gaseous trimethylantimony (SbMe3), Sb atom (bonded to 3 C), single molecule in vacuum; RPBE ΔSCF on r2SCAN+rVV10 geometries (remark: its lab check passed, but lacked some of these elements); XPS chemical shift of Sb 3d5/2 vs. Sb bonded to 3 H in SbH$_{3}$(g): -1.18 eV